{"formula": "3C-carborundum", "sg": "No. 216", "case": "Cu incorporated on the Si sublattice (Cu(Si)), total magnetic moment 2 μB for q = -1 and 1 μB for q = -2", "xc": "DFT-r2SCAN", "remark": "the spin is unsure; such barriers missed their lab check, and real ones can be far lower", "height of the crossing point above the initial-state minimum in the configuration coordinate diagram, electron capture at q = -1 [eV]": 0.04, "E_b (Marcus), electron capture, q = -1 [eV]": 0.04, "E_b (Marcus), hole capture, q = -2 [eV]": 2.18}
{"formula": "α-gallium mononitride", "case": "pair made of Fe incorporated on the Ga sublattice and a Ga-site vacancy (Fe(Ga)–V(Ga)), total magnetic moment 6 μB for q = -2 and 5 μB for q = -3, metastable configuration at q = -3", "xc": "DFT-HSE06", "remark": "the spin is unsure; the carrier changes its orbital on the way; such barriers missed their lab check, and real ones can be far lower", "height of the crossing point above the initial-state minimum in the configuration coordinate diagram, electron capture at q = -2 [eV]": 0.04, "E_b (Marcus), electron capture, q = -2 [eV]": 0.07, "E_b (Marcus), hole capture, q = -3 [eV]": 1.08}